intermetallic TiCoPt (Cmcm, no. 63) / r2SCAN meta-GGA / enthalpy of formation -0.61 eV/atom